Calculated properties

ZnZr4In5 (space group P4/mmm) | LDA | density of states N(E) averaged over approximately E_F ± 0.2 eV: 0.628 states/eV per atom
D023 Pd₃In, biaxial ε_∥ = +1%, (001) plane | vdW-DF2 (remark: doubtful: the average over energy may be far from the value at the Fermi level itself, and can even change the other way) | density of states N(E) averaged over approximately E_F ± 0.2 eV: 0.342 states/eV per atom
CaTaO₂ (space group C2/m) | GGA-PBEsol (remark: doubtful: it relaxed to a cell whose proportions differ from the given one's by over 8%) | density of states N(E) averaged over approximately E_F ± 0.2 eV: 0.269 states/eV per atom | average Fermi velocity: 6.432 10⁵ m/s
Nb₃In (space group P6₃/mmc) | BLYP | density of states N(E) averaged over approximately E_F ± 0.2 eV: 1.307 states/eV per atom
Co3Cu3Bi2 (space group Amm2) | WC | density of states N(E) averaged over approximately E_F ± 0.2 eV: 1.086 states/eV per atom | spin polarization around the Fermi energy: -62.47 % | largest single-site spin moment (m_max): 1.444 μ_B
Al₈Pb (space group I4/mmm), in the unit cell of Al₈Ge | SCAN+rVV10 | density of states N(E) averaged over approximately E_F ± 0.2 eV: 0.389 states/eV per atom
Co₃Pd₂Fe₃ (space group P3m1) | AM05 | density of states N(E) averaged over approximately E_F ± 0.2 eV: 1.248 states/eV per atom | spin polarization around the Fermi energy: -68.15 % | largest single-site spin moment (m_max): 2.603 μ_B
Co₇Pb (space group I4/mmm) | r²SCAN | density of states N(E) averaged over approximately E_F ± 0.2 eV: 0.595 states/eV per atom | spin polarization around the Fermi energy: -50.04 % | largest single-site spin moment (m_max): 1.947 μ_B
RhNiCu3Al5 (space group P4mm) | r2SCAN+SOC | density of states N(E) averaged over approximately E_F ± 0.2 eV: 0.297 states/eV per atom
TaVSi (space group P4/nmm) | MS-B86bl | density of states N(E) averaged over approximately E_F ± 0.2 eV: 0.514 states/eV per atom
TiPtNi₂Si₄ (space group Pm), -1% [001] uniaxial strain | LAK | density of states N(E) averaged over approximately E_F ± 0.2 eV: 0.494 states/eV per atom
Ta₅Nb₄ (space group Fmmm) | GGA-PBEsol | density of states N(E) averaged over approximately E_F ± 0.2 eV: 1.371 states/eV per atom | VRH shear modulus G: 55.72 GPa | E_VRH: 152.7 GPa | Poisson's ratio from the Hill-averaged bulk and shear moduli: 0.370 | longitudinal sound speed in the polycrystalline material: 4.495 km s⁻¹ | speed of sound (shear waves, polycrystal): 2.041 km s⁻¹
TiRu₅Al₄ (space group P4/mmm), at 5 GPa | LAK | density of states N(E) averaged over approximately E_F ± 0.2 eV: 0.662 states/eV per atom
Ta4TiNbFe2 (space group P4/mmm) | GGA-PBEsol | density of states N(E) averaged over approximately E_F ± 0.2 eV: 0.691 states/eV per atom | spin polarization around the Fermi energy: 3.07 % | largest single-site spin moment (m_max): 0.714 μ_B | orbital moment m_orb of the most strongly magnetic element: 0.022 μ_B
Ti2Cu3 (space group I4/mmm), +1% biaxial strain in the (001) plane, other dimensions held | optB88-vdW | density of states N(E) averaged over approximately E_F ± 0.2 eV: 0.869 states/eV per atom | spin polarization around the Fermi energy: -7.53 % | largest single-site spin moment (m_max): 0.311 μ_B
RuCuCo₂Al₄ (space group I4/mmm) | GGA-PBEsol | density of states N(E) averaged over approximately E_F ± 0.2 eV: 0.363 states/eV per atom | VRH shear modulus G: 103.0 GPa | E_VRH: 260.3 GPa | elastic stiffness constant C11: 319.8 GPa | elastic stiffness constant C12: 95.01 GPa | elastic stiffness constant C13: 147.5 GPa
La₂Ni₄AuSi₃ (space group P4̄m2) | WC | density of states N(E) averaged over approximately E_F ± 0.2 eV: 0.697 states/eV per atom
Nb₂MoSe₄Te₂ (space group P3m1), -0.5% [11̄00] uniaxial strain | OFR2 | density of states N(E) averaged over approximately E_F ± 0.2 eV: 0.793 states/eV per atom
Pt₃Se (space group Cmcm) | r²SCAN | density of states N(E) averaged over approximately E_F ± 0.2 eV: 0.666 states/eV per atom
C40 vanadium disilicide (space group P6₄22) | HSE06 | density of states N(E) averaged over approximately E_F ± 0.2 eV: 0.316 states/eV per atom
NaMoF₆ (space group Fm3̄m) | MS-PBEl (remark: doubtful: the average over energy may be far from the value at the Fermi level itself, and can even change the other way) | density of states N(E) averaged over approximately E_F ± 0.2 eV: 0.975 states/eV per atom
YAg (space group Cmcm) | r2SCAN+SOC | density of states N(E) averaged over approximately E_F ± 0.2 eV: 0.837 states/eV per atom | average Fermi velocity: 3.457 10⁵ m/s
WRu3IrSi5 (space group P4mm) | HSE06 | density of states N(E) averaged over approximately E_F ± 0.2 eV: 0.272 states/eV per atom
Na₃MoO₄ (space group I4̄2m), in the unit cell of Na₃CrO₄ | TM | density of states N(E) averaged over approximately E_F ± 0.2 eV: 0.161 states/eV per atom | spin polarization around the Fermi energy: 81.72 % | largest single-site spin moment (m_max): 0.658 μ_B
CaCuBi (space group P63mc) | r²SCAN (remark: doubtful: it relaxed to a cell whose proportions differ from the given one's by over 8%) | density of states N(E) averaged over approximately E_F ± 0.2 eV: 0.069 states/eV per atom | energy difference ΔE with respect to the P63/mmc phase: -0.14 meV atom⁻¹
La4PSe3 (space group I4/mmm), +0.75% biaxial strain in the (001) plane | HSE06 | density of states N(E) averaged over approximately E_F ± 0.2 eV: 0.393 states/eV per atom
NbMoRuCo (space group F4̄3m) | PBEsol+SOC | density of states N(E) averaged over approximately E_F ± 0.2 eV: 1.573 states/eV per atom | largest single-site spin moment (m_max): 0.483 μ_B | largest single-atom μ_orb (magnitude): 0.042 μ_B
BaNiBiO6 (space group P312), on the lattice of BaPtBiO6 | mTASK | density of states N(E) averaged over approximately E_F ± 0.2 eV: 0.799 states/eV per atom | spin polarization around the Fermi energy: -99.82 % | largest single-site spin moment (m_max): 0.154 μ_B
Ni (nickel) (space group Fm3̄m), -0.75% [111] uniaxial strain | vdW-DF-cx | density of states N(E) averaged over approximately E_F ± 0.2 eV: 1.692 states/eV per atom | average Fermi velocity: 2.822 10⁵ m/s | spin polarization around the Fermi energy: -79.93 % | largest single-site spin moment (m_max): 0.616 μ_B | strain energy per atom: 0.624 meV atom⁻¹ | applied uniaxial stress (σ > 0 for tension): -2.585 GPa; vs expt.: unstrained Ni (fcc, Fm-3m): ordered moment 0.6 μB (for Ni, 0 K, neutron diffraction)
L21 MnCo₂Al, biaxial ε_∥ = -0.8%, (110) plane | GGA-PBEsol | density of states N(E) averaged over approximately E_F ± 0.2 eV: 0.507 states/eV per atom | average Fermi velocity: 1.529 10⁵ m/s | spin polarization around the Fermi energy: 86.66 % | largest single-site spin moment (m_max): 2.586 μ_B | strain energy per atom: 2.068 meV atom⁻¹ | average of the two in-plane principal stresses (tension taken as positive): -3.757 GPa
LaCoGe₃ (space group I4mm), biaxial ε_∥ = -2%, (001) plane | GGA-PBEsol | density of states N(E) averaged over approximately E_F ± 0.2 eV: 0.346 states/eV per atom | strain energy per atom: 10.26 meV atom⁻¹ | average of the two in-plane principal stresses (tension taken as positive): -4.606 GPa
Ta₄Mn (space group I4/m) | HSE06 | density of states N(E) averaged over approximately E_F ± 0.2 eV: 0.597 states/eV per atom | VRH shear modulus G: 83.07 GPa | E_VRH: 221.0 GPa | elastic stiffness constant C11: 317.2 GPa | elastic stiffness constant C12: 163.3 GPa | elastic stiffness constant C13: 166.3 GPa